First-principles data

| crystal | space group | theory | remark | result |
|---|---|---|---|---|
| WC-type VN | - | PBEsol | - | mean carrier speed at the Fermi energy 2.613 10⁵ m/s |
| PbAs2Sb2O9 | I4/mmm | r2SCAN+rVV10 | doubtful | density of states within about 0.4 eV of the Fermi energy 0.088 states/eV per atom |